WC run on orthorhombic Ni₅Al [Pmmn] finished: net magnetic moment μ = 0.13 Bohr magnetons per atom